Compound & Space group & Theory & Result \\
\hline
SrCrAs & P4/nmm, No. 129 & r²SCAN & density 5.04 g/cm³; energy above competing phases 77 meV/atom; cohesive energy 3.50 eV/atom; states at Fermi level 0.02 per eV per atom \\
Mn$_{7}$O$_{6}$F$_{2}$ & P2/m, No. 10 & r²SCAN+U & formation energy -2.07 eV/atom \\